When the SiF3-OAs(OH)2 + OH⁻ reaction in water (Si–O cleavage, cluster model of arsenic-doped oxide) (3 further explicit waters, etchant at 1 mol/L, associative path) is calculated with LC-ωPBE-D3(BJ)/SMD//B3LYP-D4 (remark: this method missed its lab check), the Gibbs energy barrier at 25 °C (largest rise from the reactants or any minimum reached first) is 60.9 kJ/mol and the log10 of the Eyring rate per bond in s⁻¹ (25 °C, 1 mol/L of etchant) is 2.1.

When Ti(OiPr)4 adsorbed on fluorinated α-Al2O3(0001), with 15.3 bridging F per nm² (coverage 0.73 per nm², intact) is calculated with r2SCAN+rVV10, the shortest nonbonded distance from adsorbate Ti to surface F is 3.59 Å and the largest change in Ti-O bond length on adsorption is 0.012 Å.

When a Si monovacancy (V_Si) in 4H-carborundum (space group P6_3mc, #186) (on the quasi-cubic site of Si, net spin 3 μB at charge -1 and 2 μB at charge -2, in a metastable form at charge -1) is calculated with HSE06 hybrid DFT, the mass-weighted displacement ΔQ between the charge states (-1/-2) is 0.72 amu^½ Å and the largest displacement of an atom between the charge states (-1/-2) is 0.05 Å.

We ran r2SCAN with semicore states on an O atom (bonded to 1 Ga and 2 Zn at 1.82 to 1.96 Å) in low-density amorphous structure of InGaZnO4 at 5.24 grams per cubic centimetre (defect-free, quenched sample 7) (remark: such values missed their lab check; a learned potential made the glass) and found that its quadrupole coupling C_Q of ¹⁷O is 3.60 MHz.